DFT results

With HISS, we obtain for Ni<sub>3</sub>Co<sub>4</sub>Pt (Pmm2) (+2% biaxial strain in the (010) plane, other dimensions held) (remark: doubtful: the cells may be in different spin or electronic states, so their differences needn't come from the stated change) an average DOS within approximately ±0.2 eV of the Fermi level of 0.300 states/eV per atom, a DOS spin polarization near E<sub>F</sub> of -29.84 % and a max. atomic spin moment m<sub>s</sub> of 2.304 Bohr magnetons.